Simulation summary

NaBa2IO6 (Fm-3m), temperature: 300 | r2SCAN | LTC in the direction of easiest heat flow at 300 K from the phonon Boltzmann equation at the r2SCAN level 4.04 W/mK | r2SCAN BTE phonon thermal conductivity κ_ph in the direction of poorest heat conduction at 300 K 4.04 W/mK | κ_ph anisotropy ratio (max/min, 300 K, r2SCAN-BTE) 1.00 | average lattice thermal conductivity κ_L at 300 K without isotope scattering (Boltzmann transport equation, r2SCAN) 4.06 W/mK | r2SCAN BTE mode-averaged phonon linewidth normalized by frequency at 300 K 2.3 % | relative coherence contribution to the lattice thermal conductivity at 300 K (BTE, r2SCAN) 4 %